Calculations on neutral vanadium on the Ni site in Ni₂O₇PV (Cm, #8) (33 atoms per supercell, pure elements as reference) with r²SCAN yield an E_f of -3.06 eV.
Calculations on a neutral Te-on-Sn antisite (site 2 of 2) in SnPtS3Te (Cm) (24-atom cell, from the pure elements) with r²SCAN (remark: doubtful: it includes the strain energy of another functional's geometry) yield an E_f of 1.94 eV.
Calculations on a neutral Pd-on-Mg antisite in SrMgPdSi2 (I-4m2) (25-atom cell, from the pure elements) with HSE06 (remark: doubtful: it includes the strain energy of another functional's geometry) yield an E_f of -0.87 eV.
With HSE06, we obtain for a neutral vacancy on the O sublattice (VO) in MnO₆PbTe (P312, #149) (27 atoms per supercell, pure elements as reference) (remark: not the ground state; doubtful: it includes the strain energy of another functional's geometry) an E_f of 2.74 eV.
With MACE-MPA-0 (machine-learned potential), we obtain for a neutral vacancy on the Mg sublattice (VMg) (4-fold site) in Mg₂O₄Pd (Imma, #74) (56 atoms per supercell, pure elements as reference) an E_f of 6.65 eV.
Calculations on a neutral interstitial B atom (Bᵢ) in Al₃AuCa₃Ge₂ (P31m, #157) (27 atoms per supercell, pure elements as reference) with r²SCAN yield an E_f of 2.04 eV.
With PET-OMAD-S (machine-learned potential), we obtain for neutral In on the Ir site (InIr) in BaIn₂IrPd (P4/nmm, #129) (30 atoms per supercell, pure elements as reference) an E_f of -0.19 eV.
Calculations on a neutral interstitial Xe atom (Xeᵢ) in BeI₃Rb (C2/m, #12) (30 atoms per supercell, pure elements as reference) with HSE06 (remark: doubtful: it includes the strain energy of another functional's geometry) yield an E_f of 1.02 eV.
With r²SCAN+D4, we obtain for neutral As on the In site (AsIn) (site 2 of 4) in Al₂As₇GaIn₄ (R3m, #160) (42 atoms per supercell, pure elements as reference) (remark: doubtful: it includes the strain energy of another functional's geometry) an E_f of 2.03 eV.
With OFR2, we obtain for a neutral Ar interstitial in Ti3N (P6322) (24-atom cell, N-rich) (remark: doubtful: it includes the strain energy of another functional's geometry) an E_f of 6.18 eV.
With HSE06, we obtain for a neutral Ga vacancy (site 1 of 2) in InGaN2 (Amm2) (32-atom cell, from the pure elements) an E_f of 7.29 eV.
With MACE-MPA-0 (machine-learned potential), we obtain for a neutral vacancy on the Ca sublattice (VCa) (5-fold site) in BaCa₃Pd (I4mm, #107) (25 atoms per supercell, pure elements as reference) an E_f of 0.68 eV.
With PET-OMat-S+D3(BJ) (machine-learned potential), we obtain for a neutral vacancy on the Mg sublattice (VMg) in BMgO₃Rb (P2₁3, #198) (24 atoms per supercell, pure elements as reference) an E_f of 8.22 eV.
Calculations on a neutral vacancy on the Al sublattice (VAl) (site 1 of 5) in Al₅As₃GaP₃ (Pmm2, #25) (24 atoms per supercell, pure elements as reference) with HSE06 (remark: doubtful: it includes the strain energy of another functional's geometry) yield an E_f of 4.91 eV.
Calculations on a neutral Mg interstitial (Mgᵢ) in CuGaMg₄ (C2/c, #15) (24 atoms per supercell, pure elements as reference) with LDA (remark: doubtful: it includes the strain energy of another functional's geometry) yield an E_f of 0.85 eV.
Calculations on a neutral Sc interstitial (Scᵢ) in MgSc₃Se₈Y₃ (R3̄m, #166) (30 atoms per supercell, pure elements as reference) with r²SCAN yield an E_f of 0.04 eV.
Calculations on neutral Ca on the Sb site (CaSb) (9-fold site) in CaCu₆Sb₄ (P3, #143) (33 atoms per supercell, pure elements as reference) with PET-MAD-S 1.6 (machine-learned potential) yield an E_f of -1.50 eV.
Calculations on neutral Ge on the Te site (GeTe) (site 2 of 7) in GeSb₃ScTe₇ (P3m1, #156) (36 atoms per supercell, pure elements as reference) with r²SCAN (remark: doubtful: it includes the strain energy of another functional's geometry) yield an E_f of 1.49 eV.
Calculations on a neutral Pd-on-Mg antisite in Mg2PdBi (P4/mmm) (32-atom cell, from the pure elements) with PBEsol yield an E_f of 0.27 eV.
Calculations on neutral Pd on the Ni site (PdNi) (6-fold site) in Ni₅PdSe₈ (I4̄m2, #119) (28 atoms per supercell, pure elements as reference) with HSE06 (remark: doubtful: it includes the strain energy of another functional's geometry) yield an E_f of 0.08 eV.
With PET-OMAD-S (machine-learned potential), we obtain for a neutral Ga vacancy in Pt5GaP (P4/mmm) (28-atom cell, from the pure elements) an E_f of 2.54 eV.
Calculations on a neutral vacancy on the O sublattice (VO) (site 2 of 3) in InLa₃O₃ (C2/m, #12) (28 atoms per supercell, pure elements as reference) with r²SCAN yield an E_f of 6.30 eV.
With MACE-MPA-0 (machine-learned potential), we obtain for a neutral vacancy on the O sublattice (VO) (4-fold site) in AlBaO₈P₂ (P3̄m1, #164) (36 atoms per supercell, pure elements as reference) an E_f of 0.27 eV.
With r²SCAN, we obtain for a neutral Pb vacancy in K2CdPbO4 (P2/m) (32-atom cell, from the pure elements) an E_f of 8.21 eV.